First-principles data

At the rev-vdW-DF2 level, Ir_2 cluster on graphene (unreacted with the surface) (remark: the same calculation in r2SCAN+rVV10 missed its lab check) shows an energy of the heaped or upright form less the flat-lying form of -0.45 eV. According to PBEsol on r2SCAN geometries, Au impurity in pentatitanium trisilicide (P6$_{3}$/mcm) (rich limits set by the pure elements or spontaneous vacancies, ignoring other compounds) (remark: the same calculation in r2SCAN missed its lab check) has an equilibrium activation energy of diffusion by Ti vacancies, from its most stable site (Ti-rich) of 7.27 eV and an equilibrium activation energy of diffusion by Ti vacancies, from its most stable site (Si-rich) of 4.13 eV. According to LDA on r2SCAN+rVV10 geometries, a freestanding (001)-oriented HfO$_{2}$ thin film 6 cation layers thick, cut from the ferroelectric orthorhombic Pca2_1 phase (polar axis c, 1×2 cell, with 2 × (OH⁻ added on the positive face and H⁺ added on the negative face), doped with 1 Ca for Hf and 1 O vacancy per 52 Å² cell, dopants in the middle layers) (remark: not checked against measurements; sensitive to the arrangement of H; its sign can depend on which middle layer the dopants took) has a change on doping in the vacuum-level step (polarization's positive face minus polarization's negative face) of -1.35 eV. According to optB88-vdW//rev-vdW-DF2, the reaction HCl* → Cl* + H* on Si-terminated CoSi2(111) precovered with 8.1 Cl per nm² (1.12 nm² cell) (remark: not checked against measurements; the surface itself rearranges) has a reaction energy (each species adsorbed separately) of 0.60 eV. According to r2SCAN molecular dynamics, a recoiling O atom in SiO2 (α-quartz structure, bonded to 2 Si, 180-atom cell at 0 K, kicked along [0.45 0.55 -1 -0.62], 48° from pointing at a bonded neighbour, on a line that passes 0.6 Å from the O atom 4.5 Å ahead, one trajectory after a recoil of 22.6 eV) has a kinetic energy of the struck atom (at 27.67 fs) of 4.19 eV, a kinetic energy of the struck atom (at 42.5 fs) of 1.96 eV, a kinetic energy of the struck atom (at 63.74 fs) of 0.76 eV, a kinetic energy of the struck atom (at 94.48 fs) of 0.76 eV, a kinetic energy of the struck atom (at 140.4 fs) of 0.45 eV and a kinetic energy of the struck atom (at 210.45 fs) of 0.01 eV. According to r2SCAN, an O atom (bonded to 1 In, 1 Ga and 1 Zn; 2.52 Å from the defect) at interstitial H (charge -1; as H on metal; nearest metals Zn at 1.6 Å, In at 2.3 Å, In at 2.6 Å, Ga at 3.4 Å and In at 3.6 Å) in amorphous indium gallium zinc oxide with an atomic ratio of In:Ga:Zn = 2:2:1 (remark: not checked against measurements; a learned potential made the glass; usually not the lowest form at this charge; without the cell's charged background, about 0.2 eV higher per unit of positive charge; with the core hole its sign may differ) has an initial-state O 1s binding-energy shift (relative to its element's mean in the defect-free film) of -0.32 eV and an initial-state O 1s binding-energy shift (relative to the same atom without the defect) of -0.13 eV. According to ωB97X-D3(BJ), gaseous WO2(N(CH3)2)Cl has a dipole moment of 5.06 D. At the a collision-limit estimate on ωB97M(2)//PBE0-D3(BJ) level, the gas-phase reaction Si(NMe2)3(OSiH3) → Si(NMe2)2(OSiH3) + NMe2 (remark: not checked against measurements) shows a log10 of an upper bound on the high-pressure rate constant in s⁻¹ (200 °C) of -26.6, a log10 of an upper bound on the high-pressure rate constant in s⁻¹ (300 °C) of -18.4 and a log10 of an upper bound on the high-pressure rate constant in s⁻¹ (400 °C) of -12.7. According to transition-state theory with Eckart tunneling on r2SCAN-D4//ωB97X-D3(BJ), the ligand-exchange pathway from TiI4 + Zn(C2H5)2 to Ti(C2H5)I3 + Zn(C2H5)I in the gas phase (remark: not checked against measurements; part of the path wasn't followed, so the barrier may be higher; overstated, as the saddle lies below the reactants) has a log10 of the rate constant in cm³ molecule⁻¹ s⁻¹ (100 °C, high-pressure limit) of -15.4, a log10 of the rate constant in cm³ molecule⁻¹ s⁻¹ (200 °C, high-pressure limit) of -15.4, a log10 of the rate constant in cm³ molecule⁻¹ s⁻¹ (300 °C, high-pressure limit) of -15.4 and a log10 of the rate constant in cm³ molecule⁻¹ s⁻¹ (400 °C, high-pressure limit) of -15.3. According to r2SCAN, substitutional F at the O site in amorphous Ga$_{2}$O$_{3}$ (at an O site originally bonded to Ga at 1.83 Å, Ga at 1.91 Å, Ga at 1.92 Å, Fermi level at the conduction band minimum, against ½F2 and ½O2) (remark: a learned potential made the glass; not checked against measurements; one site in one model; the ion has left its site, so it's more like an interstitial near a neutral vacancy) has a formation energy (charge -1) of 0.93 eV. At the HSE06 level, an added N atom (bonded to 1 H at 1.02 Å, 1 Zn at 2.07 Å and 3 In at 2.15 to 2.36 Å; 2.6 Å into the amorphous In3GaZn2O8 from the interface) at N on O's site with added H (charge 0; 2.4 Å into the amorphous In3GaZn2O8 from the interface) in a stack of amorphous In$_{3}$GaZn$_{2}$O$_{8}$ capped with amorphous HfO$_{2}$ (remark: one small model of the interface; a lower structure may be missing) shows an intrinsic-atomic-orbital (IAO) charge of N (ground state) of -1.07 e. At the r2SCAN+rVV10 level, Sr-doped rock-salt MgO (1 Sr replacing Mg in 16 formula units) (stress-free, space group Im-3m) (remark: not checked against measurements) shows a mean bond length of Mg of 2.118 Å, a shortest bond of Mg of 1.966 Å, an effective coordination number of Mg of 5.9, a largest displacement of Mg from its ideal site of 0.06 Å, a mean bond length of Sr of 2.304 Å and a shortest bond of Sr of 2.304 Å. According to ωB97M-V//ωB97X-D3(BJ), the gas-phase dissociation SiBr(NMe2)3⁺ → Si(NMe2)3⁺ + Br (remark: not checked against measurements) has a dissociation energy at 0 K of 1.53 eV. According to RPBE//rev-vdW-DF2, the reaction Ir(EtCp)(chd)* → Ir(EtCp)* + chd* on Ir(111) (chd: 1,3-cyclohexadiene) (remark: this method puts whole depositions too far uphill) has a reaction energy (each species adsorbed separately) of -2.37 eV. At the rev-vdW-DF2 level, tetravanadium heptoxide (P$\bar{1}$) (remark: open d shells are described poorly without a U; only collinear orders in a small cell were searched) shows a net magnetic moment per formula unit of 6 μB and a largest atomic moment of 1.55 μB. According to r2SCAN+rVV10, wz-Al$_{0.67}$Sc$_{0.33}$N with a cation-site Gd concentration of 8.33% (stress-free, one quasi-random Al28Sc16Gd4N48 cell) has a density of 3.974 g/cm³, an effective polar phonon frequency (perpendicular to c) of 576 cm-1 and an effective polar phonon frequency (along c) of 463 cm-1. According to r2SCAN, an O atom (bonded to 2 In and 2 Zn; 3.94 Å from the defect) at an O vacancy holding one H (charge -1; as H on metal; the missing O was bonded to 2 Ga and 1 Zn; nearest metals Ga at 1.6 Å, Zn at 2.0 Å, In at 3.0 Å, Zn at 3.2 Å and Zn at 3.4 Å) in amorphous indium gallium zinc oxide with an atomic ratio of In:Ga:Zn = 1:1:2 (remark: not checked against measurements; a learned potential made the glass; it may ionize in a larger cell; metals trap two of the electrons, and in HSE06 such forms are almost never as stable as charge +1; includes a lasting rearrangement of the glass; without the cell's charged background, about 0.2 eV higher per unit of positive charge; with the core hole its sign may differ) has an initial-state O 1s binding-energy shift (relative to its element's mean in the defect-free film) of -0.20 eV and an initial-state O 1s binding-energy shift (relative to the same atom without the defect) of 0.02 eV. According to HSE06 (partly with r2SCAN force constants) + T-matrix and Boltzmann transport, Ti on Ga's site in wurtzite GaN (P63mc) (charge +1, no free-carrier scattering, 1e20 defects/cm³) (remark: the same calculation in r2SCAN missed its lab check on dopants that give free carriers; the defect's scattering is probably a little low; from a small supercell, whose images affect the defect strongly) has a mean phonon-defect scattering rate (1 THz) of 0.026 ns⁻¹, a mean phonon-defect scattering rate (1.5 THz) of 0.13 ns⁻¹, a mean phonon-defect scattering rate (2 THz) of 0.40 ns⁻¹, a mean phonon-defect scattering rate (3 THz) of 1.7 ns⁻¹, a mean phonon-defect scattering rate (4 THz) of 4.3 ns⁻¹ and a mean phonon-defect scattering rate (6 THz) of 24 ns⁻¹. At the PBE0-D3(BJ)/SMD//B3LYP-D4 level, the aqueous cleavage of the Si-N bond of SiF3-NHSi(OH)3 (a cluster model of silicon nitride) by HF (3 further explicit waters, etchant at 1 mol/L, associative path) (remark: this method missed its lab check; the change with temperature is unreliable; ωB97M-V's Si-N barriers are far below those from measured etch rates) shows a log10 of the Eyring rate per bond in s⁻¹ (80 °C, 1 mol/L of etchant) of 7.2. At the DD-r2SCAN level, V$_\text{N}$ in boron nitride (F$\bar{4}$3m) (in its lowest form at each charge) (remark: not checked against measurements) shows a lowest principal value of the elastic dipole (positive if it expands the crystal) (charge -1, Fermi level at the valence band top) of -13.5 eV, a middle principal value of the elastic dipole (positive if it expands the crystal) (charge -1, Fermi level at the valence band top) of -13.5 eV and a highest principal value of the elastic dipole (positive if it expands the crystal) (charge -1, Fermi level at the valence band top) of 20.1 eV. At the HSE06 level, a Ga atom (bonded to 1 H at 1.53 Å and 3 N at 1.95 to 1.98 Å; 0.9 Å into the GaN from the interface at the Ga face (0001) of GaN) in a stack of Al2SiO5 on GaN(0001) (remark: one small model of the interface) shows an intrinsic-atomic-orbital (IAO) charge of Ga (ground state) of 0.69 e. At the optB88-vdW//r2SCAN+rVV10 level, the reaction C3H8ClSi* + H2 → SiMe3Cl + H* at a full inhibitor layer of chlorotrimethylsilane (bound by SiMe3Cl → SiC3H8Cl* + ½ H2; 1.9 per nm²) on bare (0001) face of ruthenium (1.57 nm² cell) (remark: r2SCAN+rVV10 missed its lab check on layers' densities and losses; some of the layer's molecules broke further as it was packed; the reference surface relaxed to a lower form; the surface rearranged as it relaxed) shows a reaction energy (from the separated reactants to the separated products) of -0.12 eV and a reaction energy (from the separated reactants to the separated products, with the surface annealed) of -0.37 eV. According to r2SCAN+rVV10//rev-vdW-DF2, dissociation of adsorbed Al(C$_{2}$H$_{5}$)Br$_{2}$ into Al(C$_{2}$H$_{5}$)Br* and Br* on Al-terminated Al$_{3}$Ta(110) (remark: the same calculation in rev-vdW-DF2 missed its lab check; no saddle was found on the path; the top lies below the separated reactants or products) has an energy of the proposed path's top above the adsorbed reactant of 0.32 eV and an energy of the proposed path's top relative to the gas-phase reactant of -1.96 eV. At the LC-ωPBE-D3(BJ)/SMD//B3LYP-D4 level, the aqueous oxidation of the Si-Si bond of SiH-Si across the dimer of a nine-atom cage cut from Si(100) and capped with H (a cluster model of silicon) by peracetic acid (3 further explicit waters, etchant at 1 mol/L, one-step oxidation) (remark: this method missed its lab check; the change with temperature is unreliable) shows a log10 of the Eyring rate per bond in s⁻¹ (80 °C, 1 mol/L of etchant) of -7.9.